Computed values

At the r²SCAN level, a (101)-oriented surface of TaNiB2 (space group Pnma) (no spin) shows a surface energy of 3.09 J/m².
At the r²SCAN+rVV10 level, a (112)-oriented surface of Sr3ON4 (space group I4/mmm) shows a surface energy of 0.78 J/m².
According to r²SCAN, the (110) surface of pyrochlore Y2Ti2O7 (space group Fd-3m) has a surface energy of 1.30 J/m².
At the r²SCAN level, a (10-10)-oriented surface of Nb4As3Se (space group P-6m2) shows a surface energy of 1.77 J/m².
According to r²SCAN+rVV10, a (010)-oriented surface of Al3AsSe2S (space group Cm) has a surface energy of 0.72 J/m².
At the r²SCAN level, the (10-18) surface of PdCu5Zn6 (space group P-3m1) shows a surface energy of 1.43 J/m².
At the r²SCAN level, a (100)-oriented surface of YAlO3 (space group Pnma) shows a surface energy of 1.68 J/m².
According to r²SCAN+U, a (111)-oriented surface of Ni6PtO8 (space group Fm-3m) has a surface energy of 2.01 J/m².
According to r²SCAN+rVV10, a (01-12)-oriented surface of RbPbF3 (space group R3c) has a surface energy of 0.22 J/m².
According to r²SCAN, the (112) surface of KTlRe2O8 (space group Pmn21) has a surface energy of 0.16 J/m².
According to r²SCAN, a (11-20)-oriented surface of ZnBe2Se3 (space group P3m1) has a surface energy of 0.42 J/m².
According to r²SCAN+rVV10, the (101) surface of In2Al3Sb5 (space group I-4m2) (remark: may be polar) has a surface energy of 0.75 J/m².
At the r²SCAN+rVV10 level, a (11-23)-oriented surface of ordered AlSb0.8P0.2 (space group R3m) (remark: may be polar) shows a surface energy of 0.87 J/m².
According to PBEsol, a (21-30)-oriented surface of ordered NbSe0.25S0.75 (space group P-6m2) has a surface energy of 1.32 J/m².
According to r²SCAN, a (20-25)-oriented surface of B7O3N5 (space group R3m) (remark: may be polar) has a surface energy of 2.55 J/m².
According to r²SCAN+rVV10, a (21-30)-oriented surface of TiNb2 (space group P-3m1) has a surface energy of 2.52 J/m².
According to r²SCAN, a (0001)-oriented surface of Ca7(CN2)3F8 (space group R-3m) has a surface energy of 0.44 J/m².
According to r²SCAN+rVV10, a (310)-oriented surface of ordered In0.25Al0.75As (space group P-43m) has a surface energy of 1.11 J/m².
According to r²SCAN+U, a (210)-oriented surface of K3VO4 (space group Pnma) has a surface energy of 0.36 J/m².
According to r²SCAN, a (110)-oriented surface of LiScNiSi (space group F-43m) (no spin) (remark: may be polar) has a surface energy of 1.48 J/m².
At the r²SCAN+rVV10 level, a (10-1)-oriented surface of NdHf3S6 (space group C2/m) shows a surface energy of 0.70 J/m².
According to r²SCAN+rVV10, the (100) surface of Ga2Te5 (space group P4/mcc) has a surface energy of 0.22 J/m².
According to r²SCAN+rVV10, the (110) surface of Sr4Ga8Ge15 (space group I-42m) (remark: may be polar) has a surface energy of 1.01 J/m².
According to r²SCAN+rVV10, a (100)-oriented surface of ullmannite-type IrSbS has a surface energy of 1.52 J/m².
At the r²SCAN+rVV10 level, a (110)-oriented surface of chalcopyrite Ga0.5Al0.5As shows a surface energy of 0.92 J/m².
According to r²SCAN, a (0001)-oriented surface of Ca2Mg(CO3)3 (space group P31c) has a surface energy of 0.80 J/m².
At the r²SCAN level, a (10-1)-oriented surface of Na2BiSbS4 (space group P21/m) shows a surface energy of 0.28 J/m².
At the r²SCAN+rVV10 level, a (201)-oriented surface of Hg2Si3S8 (space group P-4) (remark: perhaps lowered by a distortion) shows a surface energy of 0.48 J/m².
According to r²SCAN, a (102)-oriented surface of MnCu3 (space group P4/mmm) has a surface energy of 1.58 J/m².
According to r²SCAN+rVV10, a (11-2)-oriented surface of MgPdO3 (space group P21/c) has a surface energy of 1.97 J/m².
According to r²SCAN, a (20-1)-oriented surface of AlWO4 (space group C2/m) has a surface energy of 1.00 J/m².
At the r²SCAN level, a (210)-oriented surface of Ba7Ru8O24 (space group Pm-3m) shows a surface energy of 1.18 J/m².